{"compound": "film of NaH(100) on MnTiO3(01-12)", "method": "r2SCAN+rVV10", "ideal work of separation [J/m2]": 0.726, "minimum distance across the interface d_min [Å]": 1.93, "interface dipole Δ [eV]": -2.06}
{"compound": "ZnS(001) with a CoSi overlayer", "method": "r2SCAN with HSE06 band edges", "remark": "this method failed a lab check: a barrier's change between two contacts on one III–V crystal; this method failed a lab check: a barrier's change between two nitrides or other such compounds on Si or Ge", "Schottky barrier to the conduction band [eV]": 1.51, "Schottky barrier to the valence band [eV]": 1.85}
{"compound": "(151) orthorhombic Cr5B6 surface", "space_group": "No. 65", "method": "r2SCAN", "specific surface energy [J/m2]": 2.74}
{"compound": "orthorhombic YBe2C4", "space_group": "No. 63", "method": "PBEsol", "net magnetization [μB/atom]": 0.00}
{"compound": "R-3m Bi4Se3(0001) on P42/mnm SnO2(101)", "method": "r2SCAN+rVV10", "minimum distance across the interface d_min [Å]": 2.63, "interface dipole Δ [eV]": -1.49}
{"compound": "F-43m AlAs(110) on F-43m Li2AgSb(110)", "method": "r2SCAN+rVV10 with HSE06 band edges", "ΔE_v (AlAs relative to Li2AgSb) [eV]": -1.55, "ΔE_c (AlAs relative to Li2AgSb) [eV]": -0.233}
{"compound": "cubic Hf3In", "space_group": "No. 221", "method": "r2SCAN", "volume [Å^3/atom]": 21.5}
{"compound": "MgAl2O4(100)/Ba2CaWO6(001) heterojunction, fit 2", "method": "r2SCAN+rVV10 with HSE06 band edges", "ΔE_v (MgAl2O4 relative to Ba2CaWO6) [eV]": -0.0166, "ΔE_c (MgAl2O4 relative to Ba2CaWO6) [eV]": 3.01}
{"compound": "WTeSe/PdSe2 vdW heterojunction", "method": "r2SCAN+rVV10", "interlayer adhesion energy [meV/Å^2]": 16.2, "d_interlayer [Å]": 3.32, "interface dipole Δ [eV]": -0.0652}
{"compound": "Pd(111)/BeO(0001)A Schottky contact", "method": "r2SCAN+rVV10 with HSE06 band edges", "remark": "this method failed a lab check: a barrier's change between two metals on one substrate", "Schottky barrier to the conduction band [eV]": 6.40, "Schottky barrier to the valence band [eV]": 3.19}
{"compound": "film of ZrAl3(101) on Zn2SnO4(010) [spinel (110)]", "method": "r2SCAN+rVV10", "remark": "this method failed a lab check: work of separation", "ideal work of separation [J/m2]": 3.68}
{"compound": "film of YCu5(0001) on CdF2(111)", "method": "r2SCAN+rVV10", "remark": "this method failed a lab check: work of separation", "ideal work of separation [J/m2]": 1.54}